First-principles data

Mn at the bcc Mo Σ19 (116)[1-10] symmetric tilt boundary (area per solute atom of 0.61 nm²) was studied in DFT (r2SCAN) (remark: not checked against measurements), where its free-surface segregation energy from a substitutional site in bulk Mo (negative if bound) (solute left where the cleavage finds it) equals -1.16 eV.